Calculated properties

Within GGA-PBE, YInB2N4 (Cm) is found to have a θD from elastic constants of 381.0 K.

Within PBE+D3(BJ), SnPt3SSe7 (P3m1) (+0.8% (0001) biaxial strain) is found to have a D(E) averaged from about 0.4 eV below to about 0.4 eV above EF of 0.218 states/eV per atom, a strain-induced change in total energy of 1.373 meV per atom and an average in-plane stress (tensile positive) of 1.285 GPa.

the yttrium hafnium niobium oxide Y2HfNbO7 (Cm) was studied in MACE-MPA-0 (machine-learned potential), where its V/N equals 14 Å3/atom.

WC-type TaC (P-6m2) was studied in GGA-PBE, where its lowest q = 0 optical phonon frequency ν_opt (minus sign if imaginary) equals 489.1 cm⁻¹.